DFT results

| Crystal | Space group | System | Functional | Remark | Result |
|---|---|---|---|---|---|
| TaNb2Mo3(010) slab | Amm2 | 8.0 Å thick | hybrid DFT (HSE06) | doubtful: it includes the strain energy of another functional's geometry | E_surf 3.26 J/m^2 |
| HgCN2 | P21/c | substitutional bismuth on the mercury site (Bi_Hg), 1/8 substitution | rVV10 | doubtful: a label or description may not fit the structure that was computed | mean dopant-site bond length (CN = 2) 2.384 Å |